Calculated properties

rev-vdW-DF2 gives Rh(C2H4)2Cp adsorbed on Rh(211) (remark: some starts fell apart, so it may be short-lived) a nearest-neighbour distance from adsorbate Rh to surface Rh of 2.71 Å, a nearest-neighbour C_ads–Rh_surf distance of 2.11 Å, a maximum Rh–C bond distance in the adsorbate of 2.20 Å and a longest C-C bond length in the adsorbate of 1.49 Å.